Relaxed structures from a DFT study of Mn at the coincidence interface of Mo(110) with two sheets of graphene

They can include metastable forms and reference structures, such as a clean host or a free molecule. Learned potentials proposed many of the starting structures, and made any amorphous part.

A periodic cell (1 Mn and 127 Mo atoms, net moment 3.1 μB), relaxed in r2SCAN+rVV10:
128
Lattice="12.5754 0 0 0 12.5754 0 0 0 12.5754" pbc="T T T"
Mn 0 0.001 0
Mo 3.109 0.001 0
Mo 6.287 0.001 0
Mo 9.465 0 0
Mo 0 3.11 -0.001
Mo 3.144 3.144 -0.001
Mo 6.287 3.143 0
Mo 9.431 3.144 0
Mo 0 6.288 0
Mo 3.143 6.288 -0.001
Mo 6.287 6.288 0
Mo 9.432 6.288 0
Mo 3.143 9.433 -0.001
Mo 6.287 9.433 0
Mo 9.431 9.432 0
Mo -0.001 9.466 0
Mo 1.579 1.58 1.579
Mo 4.716 1.572 1.57
Mo 7.858 1.571 1.57
Mo 10.995 1.581 1.579
Mo 1.57 4.717 1.57
Mo 4.714 4.715 1.571
Mo 7.861 4.715 1.571
Mo 11.005 4.717 1.57
Mo 1.57 7.86 1.57
Mo 4.714 7.862 1.571
Mo 7.861 7.862 1.571
Mo 11.004 7.859 1.57
Mo 1.58 10.997 1.579
Mo 4.716 11.006 1.569
Mo 7.858 11.005 1.57
Mo 10.994 10.995 1.581
Mo -0.001 0.001 3.109
Mo 3.144 0.001 3.144
Mo 6.287 0.001 3.142
Mo 9.431 0.001 3.143
Mo 0 3.144 3.143
Mo 3.144 3.145 3.143
Mo 6.287 3.144 3.142
Mo 9.431 3.145 3.144
Mo 0 6.288 3.142
Mo 3.142 6.288 3.142
Mo 6.287 6.288 3.146
Mo 9.433 6.288 3.143
Mo 0 9.433 3.143
Mo 3.144 9.432 3.143
Mo 6.287 9.433 3.142
Mo 9.431 9.432 3.144
Mo 1.57 1.571 4.715
Mo 4.714 1.572 4.714
Mo 7.861 1.572 4.714
Mo 11.005 1.571 4.716
Mo 1.571 4.715 4.714
Mo 4.715 4.717 4.715
Mo 7.859 4.716 4.715
Mo 11.004 4.715 4.714
Mo 1.571 7.862 4.714
Mo 4.715 7.86 4.715
Mo 7.859 7.86 4.715
Mo 11.004 7.861 4.714
Mo 1.57 11.005 4.716
Mo 4.714 11.004 4.714
Mo 7.861 11.005 4.714
Mo 11.005 11.005 4.717
Mo 0 0.001 6.287
Mo 3.142 0.001 6.287
Mo 6.287 0.001 6.287
Mo 9.433 0.001 6.287
Mo 0 3.143 6.287
Mo 3.142 3.143 6.287
Mo 6.287 3.147 6.287
Mo 9.432 3.143 6.288
Mo 0 6.288 6.287
Mo 3.146 6.288 6.287
Mo 6.287 6.288 6.287
Mo 9.428 6.288 6.288
Mo 0 9.433 6.287
Mo 3.142 9.433 6.287
Mo 6.288 9.429 6.287
Mo 9.432 9.433 6.287
Mo 1.57 1.571 7.858
Mo 4.714 1.572 7.86
Mo 7.861 1.572 7.861
Mo 11.005 1.571 7.859
Mo 1.571 4.715 7.861
Mo 4.715 4.716 7.859
Mo 7.859 4.716 7.859
Mo 11.004 4.715 7.861
Mo 1.571 7.861 7.861
Mo 4.715 7.86 7.859
Mo 7.859 7.86 7.859
Mo 11.004 7.862 7.861
Mo 1.57 11.005 7.859
Mo 4.714 11.005 7.861
Mo 7.861 11.004 7.861
Mo 11.005 11.005 7.859
Mo 3.144 0.001 9.431
Mo 6.288 0.001 9.433
Mo 9.431 0.001 9.431
Mo 0 3.144 9.431
Mo 3.144 3.144 9.431
Mo 6.287 3.143 9.432
Mo 9.431 3.144 9.431
Mo -0.001 6.288 9.432
Mo 3.142 6.288 9.432
Mo 6.287 6.288 9.429
Mo 9.432 6.288 9.433
Mo -0.001 9.432 9.432
Mo 3.144 9.432 9.43
Mo 6.287 9.433 9.432
Mo 9.431 9.432 9.431
Mo 0 0.001 9.466
Mo 1.581 1.582 10.994
Mo 4.716 1.571 11.004
Mo 7.859 1.57 11.005
Mo 10.995 1.58 10.996
Mo 1.57 4.718 11.004
Mo 4.714 4.715 11.004
Mo 7.861 4.715 11.003
Mo 11.005 4.717 11.005
Mo 1.57 7.859 11.005
Mo 4.714 7.862 11.004
Mo 7.861 7.861 11.004
Mo 11.004 7.859 11.005
Mo 1.579 10.995 10.995
Mo 4.716 11.005 11.004
Mo 7.859 11.005 11.005
Mo 10.995 10.996 10.995

A periodic cell (1 Mn and 128 Mo atoms), relaxed in r2SCAN+rVV10:
129
Lattice="12.5754 0 0 0 12.5754 0 0 0 12.5754" pbc="T T T"
Mo 3.135 0.025 0.011
Mo 6.283 0.008 0.008
Mo 12.567 0.009 0.008
Mo 6.285 3.071 0.016
Mo 9.438 3.136 -0.001
Mo 0.003 3.15 0.007
Mo 3.152 3.163 0.007
Mo 3.054 6.301 0.011
Mo 9.507 6.289 0.014
Mo 12.568 6.293 0.009
Mo 9.41 9.424 0.006
Mo 12.55 9.441 0.011
Mo 3.093 9.483 0.012
Mo 6.275 9.52 0.011
Mo 9.424 12.573 0.006
Mo 5.773 6.796 0.17
Mo 1.569 1.589 1.579
Mo 4.708 1.58 1.584
Mo 7.864 1.558 1.59
Mo 10.998 1.577 1.572
Mo 1.567 4.725 1.586
Mo 4.723 4.732 1.594
Mo 11.017 4.712 1.589
Mo 1.522 7.88 1.593
Mo 7.841 7.854 1.592
Mo 10.993 7.868 1.585
Mo 1.546 11.03 1.582
Mo 7.851 11.008 1.585
Mo 10.987 11.006 1.58
Mo 4.697 11.052 1.592
Mo 7.944 4.631 1.792
Mo 4.541 8.036 1.768
Mo 12.565 0.01 3.15
Mo 3.147 3.163 3.148
Mo 9.414 9.427 3.148
Mo 3.128 0.026 3.162
Mo 6.28 0.009 3.157
Mo 0.007 3.148 3.153
Mo 6.273 3.126 3.186
Mo 9.463 3.112 3.188
Mo 3.108 6.295 3.182
Mo 6.269 6.309 3.174
Mo 9.449 6.302 3.185
Mo 12.567 6.295 3.156
Mo 12.55 9.447 3.161
Mo 3.088 9.488 3.2
Mo 6.281 9.468 3.182
Mo 9.426 12.568 3.152
Mo 1.569 1.582 4.723
Mo 4.707 1.58 4.727
Mo 7.859 1.565 4.729
Mo 11.01 1.565 4.721
Mo 1.57 4.721 4.728
Mo 4.711 4.727 4.734
Mo 11.01 4.717 4.729
Mo 1.551 7.87 4.74
Mo 7.848 7.864 4.734
Mo 10.996 7.868 4.726
Mo 1.551 11.025 4.735
Mo 4.707 11.023 4.739
Mo 7.855 11.004 4.728
Mo 10.992 11.006 4.723
Mo 7.858 4.718 4.761
Mo 4.7 7.875 4.762
Mo -0.001 0 6.29
Mo 3.14 0.015 6.3
Mo 6.281 0 6.296
Mo 0.012 3.147 6.29
Mo 6.28 3.142 6.293
Mo 9.442 3.133 6.281
Mo 3.144 3.155 6.297
Mo 0 6.293 6.295
Mo 3.139 6.297 6.307
Mo 6.28 6.295 6.308
Mo 9.434 6.294 6.291
Mo 3.128 9.446 6.303
Mo 6.278 9.436 6.306
Mo 9.419 9.43 6.296
Mo 12.56 9.436 6.3
Mo 9.427 12.563 6.29
Mo 7.861 1.547 7.844
Mo 7.863 4.712 7.808
Mo 11.027 4.713 7.842
Mo 1.576 1.575 7.867
Mo 4.706 1.573 7.864
Mo 11.024 1.55 7.851
Mo 1.58 4.719 7.869
Mo 4.72 4.726 7.872
Mo 1.565 7.865 7.867
Mo 4.71 7.866 7.871
Mo 7.85 7.855 7.873
Mo 11.003 7.868 7.862
Mo 1.562 11.013 7.872
Mo 4.711 11.012 7.868
Mo 7.857 10.995 7.868
Mo 11 10.999 7.867
Mo 9.532 3.044 9.344
Mo 0 0 9.438
Mo 3.136 0.016 9.439
Mo 0.028 3.14 9.431
Mo 6.264 3.097 9.391
Mo 3.153 3.156 9.443
Mo 0.007 6.292 9.436
Mo 3.129 6.288 9.437
Mo 9.477 6.31 9.39
Mo 6.287 9.445 9.437
Mo 9.419 9.422 9.443
Mo 12.559 9.439 9.438
Mo 3.113 9.462 9.417
Mo 9.434 12.548 9.431
Mo 6.284 12.567 9.436
Mo 6.282 6.291 9.47
Mo 8.072 4.503 10.651
Mo 4.596 7.98 10.915
Mo 7.869 1.538 10.994
Mo 1.576 1.582 11.012
Mo 4.709 1.569 11.007
Mo 11.018 1.555 11.014
Mo 1.58 4.72 11.01
Mo 4.747 4.726 11.023
Mo 11.039 4.705 10.993
Mo 7.849 7.825 11.023
Mo 1.539 7.875 11.006
Mo 11.006 7.865 11.006
Mo 1.554 11.021 11.014
Mo 4.7 11.036 11.006
Mo 7.853 10.994 11.01
Mo 10.992 10.998 11.012
Mn 7.194 5.385 12.36

A periodic cell (88 C, 1 Mn and 95 Mo atoms, net moment 2.8 μB), relaxed in r2SCAN+rVV10 with the first 60 atoms held:
184
Lattice="1.8149 10.2666 0 -9.9819 5.1333 0 1.5356 -0.8638 19.158" pbc="T T T"
C -5.473 10.73 13.515
C -4.086 11.024 13.556
C -4.894 8.398 13.664
C -3.52 8.694 13.7
C -5.863 9.403 13.68
C -3.122 10.023 13.72
C -6.438 11.729 13.681
C -6.036 13.057 13.738
C -4.665 13.352 13.743
C -3.699 12.345 13.768
C -5.284 7.086 13.942
C -6.088 4.4 14.004
C 2.191 6.304 14.019
C -2.564 7.698 13.98
C -7.204 9.109 14.049
C -6.99 14.052 14.034
C -4.173 2.376 14.132
C -4.732 4.732 14.127
C -8.411 5.111 14.133
C -7.046 5.419 14.098
C -4.325 6.07 14.054
C -2.96 6.374 14.087
C -6.639 6.76 14.107
C -1.772 10.313 14.091
C 1.794 4.966 14.169
C 1.209 7.289 14.19
C -7.604 7.77 14.231
C -1.184 7.99 14.183
C 1.611 8.627 14.218
C -0.783 9.33 14.216
C 0.599 0.989 14.321
C -1.795 1.696 14.327
C 0.995 2.318 14.279
C -3.769 3.719 14.279
C -2.386 4.034 14.284
C 0.403 4.657 14.289
C -1.989 5.363 14.285
C -0.193 6.996 14.263
C 0.618 9.624 14.3
C -1.373 11.651 14.26
C -0.797 0.695 14.408
C -1.396 3.029 14.396
C 0.005 3.324 14.389
C -0.593 5.658 14.356
Mo -6.158 7.075 16.447
Mo 1.085 1.962 16.542
Mo -7.962 4.524 16.469
Mo -5.227 4.489 16.457
Mo -2.489 4.467 16.54
Mo -3.43 7.044 16.461
Mo 2.043 7.047 16.482
Mo -0.707 7.073 16.534
Mo -7.042 9.609 16.457
Mo -4.327 9.641 16.536
Mo -1.64 9.649 16.503
Mo 1.114 9.608 16.546
Mo -5.235 12.199 16.531
Mo -2.529 12.222 16.48
Mo -1.604 1.899 16.568
Mo 0.206 4.518 16.552
Mo -0.415 2.796 1.746
Mo -9.496 5.362 1.741
Mo -6.78 5.366 1.738
Mo -4.059 5.372 1.741
Mo -7.681 7.928 1.73
Mo -4.966 7.939 1.738
Mo -2.231 7.927 1.749
Mo 0.486 7.933 1.746
Mo -8.585 10.499 1.744
Mo -5.871 10.5 1.736
Mo -3.146 10.493 1.748
Mo -6.776 13.065 1.737
Mo -4.059 13.065 1.744
Mo -3.149 2.799 1.756
Mo -1.322 5.363 1.751
Mo -0.423 10.497 1.75
Mo -1.327 1.516 3.976
Mo -7.688 4.089 3.962
Mo -4.964 4.081 3.968
Mo -2.237 4.084 3.976
Mo 0.486 4.084 3.974
Mo -3.142 6.643 3.97
Mo -8.59 6.652 3.969
Mo -5.873 6.654 3.962
Mo -0.422 6.65 3.978
Mo -6.778 9.222 3.961
Mo -4.045 9.211 3.961
Mo -1.326 9.212 3.981
Mo 1.395 9.218 3.978
Mo -7.692 11.792 3.966
Mo -4.961 11.785 3.962
Mo -2.231 11.78 3.968
Mo -5.875 10.5 6.149
Mo 0.494 0.23 6.208
Mo -3.133 2.816 6.195
Mo -0.427 2.787 6.218
Mo -6.777 5.367 6.188
Mo -4.057 5.378 6.194
Mo -1.34 5.365 6.227
Mo 1.365 5.359 6.194
Mo -7.706 7.919 6.193
Mo -4.964 7.931 6.16
Mo -2.237 7.923 6.215
Mo 0.484 7.939 6.227
Mo -3.143 10.519 6.187
Mo -0.405 10.501 6.208
Mo -6.759 13.061 6.19
Mo -4.031 13.088 6.174
Mo -1.327 1.511 8.332
Mo -4.937 4.058 8.346
Mo -2.232 4.074 8.344
Mo -5.872 6.645 8.322
Mo -6.771 9.216 8.308
Mo -4.08 9.232 8.309
Mo -7.649 11.759 8.322
Mn -4.926 11.819 8.316
Mo -7.697 4.112 8.362
Mo 0.481 4.113 8.418
Mo -8.604 6.672 8.406
Mo -3.141 6.654 8.399
Mo -0.402 6.655 8.42
Mo -1.349 9.24 8.389
Mo 1.376 9.199 8.396
Mo -2.215 11.763 8.361
C -6.522 10.538 10.389
C -5.116 10.834 10.382
C -4.715 12.165 10.427
C -5.923 8.203 10.475
C -4.524 8.507 10.531
C -6.92 9.2 10.548
C -4.126 9.833 10.508
C -2.733 10.144 10.498
C -3.317 12.477 10.523
C -7.106 12.881 10.526
C -5.714 13.173 10.475
C -7.133 4.233 10.614
C -5.733 4.531 10.635
C -5.332 5.873 10.649
C 1.099 6.086 10.62
C -6.325 6.864 10.601
C -7.503 11.544 10.555
C -4.741 3.546 10.726
C 0.138 7.1 10.739
C -3.546 7.492 10.685
C -2.175 7.793 10.726
C -8.304 8.89 10.73
C -1.767 9.131 10.685
C -2.329 11.484 10.671
C 0.697 4.748 10.827
C -8.119 5.232 10.784
C -3.941 6.167 10.78
C -7.721 6.568 10.763
C 0.549 8.442 10.788
C 1.909 8.755 10.786
C 1.283 2.424 10.937
C -1.218 6.774 10.872
C -0.412 9.46 10.859
C 0.495 -0.196 11.001
C -2.807 1.513 11.068
C -3.384 3.838 11.074
C -2.984 5.167 11.076
C -0.024 10.774 11.141
C -0.463 0.798 11.246
C -0.646 4.459 11.191
C -1.614 5.465 11.158
C -0.064 2.132 11.284
C -2.423 2.837 11.278
C -1.038 3.134 11.376
Mo -6.164 3.216 18.65
Mo -7.05 5.779 18.645
Mo -4.333 5.792 18.635
Mo -5.224 8.354 18.644
Mo 0.211 0.648 18.712
Mo -3.447 3.213 18.683
Mo -0.699 3.217 18.721
Mo 2.047 3.226 18.674
Mo -1.61 5.785 18.704
Mo 1.134 5.792 18.68
Mo -2.513 8.339 18.673
Mo 0.204 8.346 18.685
Mo 2.923 8.354 18.675
Mo -6.144 10.931 18.654
Mo -3.435 10.904 18.666
Mo -0.723 10.904 18.691

A periodic cell (88 C, 1 Mn and 95 Mo atoms, net moment 2.7 μB), relaxed in r2SCAN+rVV10 with the first 60 atoms held:
184
Lattice="1.8149 10.2666 0 -9.9819 5.1333 0 1.5356 -0.8638 19.158" pbc="T T T"
C -5.473 10.73 13.515
C -4.086 11.024 13.556
C -4.894 8.398 13.664
C -3.52 8.694 13.7
C -5.863 9.403 13.68
C -3.122 10.023 13.72
C -6.438 11.729 13.681
C -6.036 13.057 13.738
C -4.665 13.352 13.743
C -3.699 12.345 13.768
C -5.284 7.086 13.942
C -6.088 4.4 14.004
C 2.191 6.304 14.019
C -2.564 7.698 13.98
C -7.204 9.109 14.049
C -6.99 14.052 14.034
C -4.173 2.376 14.132
C -4.732 4.732 14.127
C -8.411 5.111 14.133
C -7.046 5.419 14.098
C -4.325 6.07 14.054
C -2.96 6.374 14.087
C -6.639 6.76 14.107
C -1.772 10.313 14.091
C 1.794 4.966 14.169
C 1.209 7.289 14.19
C -7.604 7.77 14.231
C -1.184 7.99 14.183
C 1.611 8.627 14.218
C -0.783 9.33 14.216
C 0.599 0.989 14.321
C -1.795 1.696 14.327
C 0.995 2.318 14.279
C -3.769 3.719 14.279
C -2.386 4.034 14.284
C 0.403 4.657 14.289
C -1.989 5.363 14.285
C -0.193 6.996 14.263
C 0.618 9.624 14.3
C -1.373 11.651 14.26
C -0.797 0.695 14.408
C -1.396 3.029 14.396
C 0.005 3.324 14.389
C -0.593 5.658 14.356
Mo -6.158 7.075 16.447
Mo 1.085 1.962 16.542
Mo -7.962 4.524 16.469
Mo -5.227 4.489 16.457
Mo -2.489 4.467 16.54
Mo -3.43 7.044 16.461
Mo 2.043 7.047 16.482
Mo -0.707 7.073 16.534
Mo -7.042 9.609 16.457
Mo -4.327 9.641 16.536
Mo -1.64 9.649 16.503
Mo 1.114 9.608 16.546
Mo -5.235 12.199 16.531
Mo -2.529 12.222 16.48
Mo -1.604 1.899 16.568
Mo 0.206 4.518 16.552
Mo -3.148 2.801 1.75
Mo -0.414 2.793 1.746
Mo -9.496 5.362 1.741
Mo -6.783 5.368 1.731
Mo -4.061 5.372 1.747
Mo -7.68 7.928 1.734
Mo -4.965 7.937 1.739
Mo 0.488 7.931 1.746
Mo -8.588 10.499 1.742
Mo -5.873 10.498 1.736
Mo -6.779 13.065 1.734
Mo -4.058 13.062 1.744
Mo -1.322 5.365 1.751
Mo -2.234 7.925 1.752
Mo -3.147 10.492 1.75
Mo -0.427 10.497 1.753
Mo -1.333 1.516 3.976
Mo -7.682 4.088 3.962
Mo -4.962 4.088 3.964
Mo -2.236 4.081 3.974
Mo 0.481 4.083 3.97
Mo -3.138 6.645 3.971
Mo -8.591 6.651 3.97
Mo -5.871 6.66 3.962
Mo -0.425 6.65 3.984
Mo -6.784 9.22 3.962
Mo -4.048 9.211 3.968
Mo -1.32 9.207 3.975
Mo 1.39 9.22 3.971
Mo -7.687 11.787 3.974
Mo -4.966 11.787 3.954
Mo -2.238 11.777 3.972
Mo 0.488 0.228 6.204
Mo -3.137 2.819 6.2
Mo -0.424 2.789 6.217
Mo -6.78 5.367 6.187
Mo -4.061 5.375 6.185
Mo -1.346 5.362 6.227
Mo 1.363 5.363 6.195
Mo -7.709 7.924 6.19
Mo -4.963 7.927 6.168
Mo -2.248 7.937 6.234
Mo 0.484 7.939 6.229
Mo -5.856 10.491 6.164
Mo -3.121 10.511 6.171
Mo -0.406 10.506 6.208
Mo -6.777 13.075 6.167
Mo -4.037 13.08 6.172
Mo -1.335 1.508 8.331
Mo -4.934 4.074 8.345
Mo -2.236 4.061 8.335
Mo -5.866 6.66 8.32
Mo -6.787 9.206 8.3
Mn -4.072 9.254 8.324
Mo -7.653 11.764 8.332
Mo -4.965 11.824 8.306
Mo -7.691 4.123 8.352
Mo 0.477 4.108 8.415
Mo -0.401 6.644 8.428
Mo -8.609 6.67 8.404
Mo -3.141 6.657 8.414
Mo -1.343 9.238 8.387
Mo 1.388 9.195 8.396
Mo -2.24 11.753 8.374
C -5.921 8.161 10.429
C -4.117 9.789 10.438
C -6.514 10.496 10.42
C -5.114 10.795 10.427
C -4.521 8.462 10.454
C -6.917 9.161 10.536
C -2.724 10.107 10.477
C -4.716 12.122 10.533
C -5.712 13.128 10.512
C -7.131 4.194 10.615
C -5.729 4.491 10.636
C -5.328 5.832 10.632
C 1.103 6.046 10.627
C -6.321 6.823 10.588
C -3.544 7.452 10.625
C -2.171 7.753 10.637
C -7.501 11.501 10.58
C -3.32 12.434 10.577
C -7.107 12.837 10.578
C -4.737 3.506 10.743
C -3.935 6.126 10.745
C 0.142 7.062 10.731
C -8.302 8.849 10.719
C -1.763 9.094 10.655
C -2.328 11.444 10.693
C 0.699 4.707 10.819
C -8.117 5.192 10.78
C -7.717 6.528 10.751
C -1.216 6.73 10.81
C 0.552 8.402 10.804
C 1.912 8.712 10.821
C 1.286 2.384 10.924
C -0.409 9.421 10.854
C 0.499 -0.235 11.011
C -2.805 1.473 11.089
C -3.381 3.8 11.091
C -2.98 5.128 11.068
C -1.612 5.425 11.13
C -0.645 4.419 11.181
C -0.023 10.734 11.15
C -0.461 0.758 11.253
C -0.061 2.093 11.279
C -2.421 2.798 11.297
C -1.035 3.095 11.378
Mo -7.051 5.779 18.642
Mo -4.332 5.791 18.639
Mo -5.225 8.354 18.644
Mo 0.212 0.649 18.71
Mo -6.164 3.215 18.651
Mo -3.448 3.213 18.679
Mo -0.701 3.217 18.724
Mo 2.048 3.226 18.676
Mo -1.61 5.785 18.702
Mo 1.132 5.792 18.679
Mo -2.513 8.339 18.674
Mo 0.204 8.346 18.685
Mo 2.921 8.354 18.675
Mo -6.144 10.93 18.654
Mo -3.435 10.903 18.666
Mo -0.723 10.904 18.69

A periodic cell (88 C, 1 Mn and 95 Mo atoms, net moment 2.8 μB), relaxed in r2SCAN+rVV10 with the first 60 atoms held:
184
Lattice="1.8149 10.2666 0 -9.9819 5.1333 0 1.5356 -0.8638 19.158" pbc="T T T"
C -5.473 10.73 13.515
C -4.086 11.024 13.556
C -4.894 8.398 13.664
C -3.52 8.694 13.7
C -5.863 9.403 13.68
C -3.122 10.023 13.72
C -6.438 11.729 13.681
C -6.036 13.057 13.738
C -4.665 13.352 13.743
C -3.699 12.345 13.768
C -5.284 7.086 13.942
C -6.088 4.4 14.004
C 2.191 6.304 14.019
C -2.564 7.698 13.98
C -7.204 9.109 14.049
C -6.99 14.052 14.034
C -4.173 2.376 14.132
C -4.732 4.732 14.127
C -8.411 5.111 14.133
C -7.046 5.419 14.098
C -4.325 6.07 14.054
C -2.96 6.374 14.087
C -6.639 6.76 14.107
C -1.772 10.313 14.091
C 1.794 4.966 14.169
C 1.209 7.289 14.19
C -7.604 7.77 14.231
C -1.184 7.99 14.183
C 1.611 8.627 14.218
C -0.783 9.33 14.216
C 0.599 0.989 14.321
C -1.795 1.696 14.327
C 0.995 2.318 14.279
C -3.769 3.719 14.279
C -2.386 4.034 14.284
C 0.403 4.657 14.289
C -1.989 5.363 14.285
C -0.193 6.996 14.263
C 0.618 9.624 14.3
C -1.373 11.651 14.26
C -0.797 0.695 14.408
C -1.396 3.029 14.396
C 0.005 3.324 14.389
C -0.593 5.658 14.356
Mo -6.158 7.075 16.447
Mo 1.085 1.962 16.542
Mo -7.962 4.524 16.469
Mo -5.227 4.489 16.457
Mo -2.489 4.467 16.54
Mo -3.43 7.044 16.461
Mo 2.043 7.047 16.482
Mo -0.707 7.073 16.534
Mo -7.042 9.609 16.457
Mo -4.327 9.641 16.536
Mo -1.64 9.649 16.503
Mo 1.114 9.608 16.546
Mo -5.235 12.199 16.531
Mo -2.529 12.222 16.48
Mo -1.604 1.899 16.568
Mo 0.206 4.518 16.552
Mo -0.409 2.799 1.747
Mo -9.491 5.363 1.735
Mo -6.78 5.377 1.736
Mo -4.053 5.374 1.744
Mo -7.677 7.934 1.735
Mo -4.961 7.94 1.738
Mo -2.227 7.928 1.748
Mo 0.49 7.933 1.745
Mo -8.582 10.502 1.742
Mo -5.869 10.5 1.735
Mo -3.143 10.498 1.748
Mo -0.422 10.502 1.75
Mo -6.771 13.067 1.737
Mo -4.054 13.07 1.738
Mo -3.143 2.801 1.754
Mo -1.321 5.369 1.751
Mo -1.318 1.522 3.976
Mo -7.678 4.09 3.962
Mo -4.958 4.093 3.962
Mo -2.228 4.088 3.974
Mo 0.486 4.093 3.969
Mo -8.584 6.663 3.971
Mo -5.862 6.656 3.958
Mo -3.139 6.653 3.978
Mo -0.412 6.654 3.983
Mo -6.775 9.223 3.967
Mo -4.038 9.214 3.959
Mo -1.315 9.216 3.974
Mo 1.399 9.228 3.969
Mo -7.685 11.794 3.966
Mo -4.956 11.784 3.955
Mo -2.23 11.789 3.969
Mo -5.857 10.513 6.147
Mo 0.495 0.227 6.204
Mo -3.13 2.827 6.199
Mo -0.423 2.795 6.209
Mo -6.777 5.379 6.186
Mo -4.054 5.381 6.188
Mo -1.333 5.373 6.224
Mo 1.396 5.358 6.214
Mo -7.704 7.924 6.188
Mo -2.223 7.934 6.213
Mo 0.498 7.946 6.229
Mo -4.971 7.953 6.179
Mo -3.11 10.52 6.172
Mo -0.4 10.509 6.209
Mo -6.767 13.077 6.163
Mo -4.028 13.096 6.175
Mo -1.327 1.522 8.325
Mo -7.683 4.121 8.34
Mo -2.228 4.086 8.339
Mo -5.851 6.65 8.335
Mn -6.792 9.205 8.332
Mo -4.066 9.267 8.296
Mo -7.645 11.784 8.341
Mo -4.948 11.82 8.29
Mo -4.936 4.081 8.363
Mo 0.479 4.122 8.406
Mo -0.409 6.642 8.424
Mo -8.601 6.696 8.387
Mo -3.138 6.675 8.387
Mo -1.337 9.218 8.393
Mo 1.388 9.213 8.384
Mo -2.206 11.771 8.377
C -5.88 7.947 10.443
C -6.481 10.287 10.394
C -5.074 10.578 10.375
C -4.484 8.244 10.478
C -6.882 8.952 10.451
C -4.084 9.574 10.516
C -2.695 9.895 10.549
C -4.675 11.914 10.513
C -5.674 12.914 10.486
C -7.087 3.986 10.596
C -5.683 4.279 10.65
C -5.282 5.618 10.625
C 1.137 5.843 10.595
C -6.278 6.618 10.588
C -8.272 8.638 10.599
C -7.462 11.289 10.569
C -3.282 12.222 10.632
C -7.069 12.619 10.59
C 0.733 4.501 10.749
C -8.073 4.978 10.739
C -7.674 6.318 10.691
C -3.503 7.236 10.676
C -2.135 7.546 10.701
C -1.726 8.89 10.704
C -2.292 11.236 10.742
C 1.321 2.171 10.825
C -4.697 3.292 10.79
C -3.896 5.911 10.786
C 0.179 6.861 10.758
C 1.95 8.496 10.842
C -1.178 6.528 10.851
C 0.587 8.194 10.878
C -0.373 9.21 10.935
C 2.352 9.818 10.974
C -3.344 3.586 11.133
C -0.605 4.205 11.119
C -2.942 4.913 11.083
C -1.573 5.213 11.114
C -0.954 11.527 11.14
C -0.42 0.548 11.235
C -0.023 1.88 11.204
C 0.014 10.522 11.207
C -2.38 2.587 11.318
C -0.993 2.883 11.333
Mo -6.163 3.217 18.645
Mo -7.049 5.781 18.643
Mo -4.331 5.793 18.64
Mo -5.223 8.355 18.644
Mo 0.213 0.651 18.709
Mo -3.446 3.215 18.684
Mo -0.698 3.22 18.722
Mo 2.049 3.227 18.675
Mo -1.609 5.787 18.703
Mo 1.135 5.794 18.678
Mo -2.511 8.34 18.673
Mo 0.206 8.347 18.686
Mo 2.924 8.357 18.676
Mo -6.141 10.932 18.653
Mo -3.433 10.905 18.665
Mo -0.721 10.905 18.689
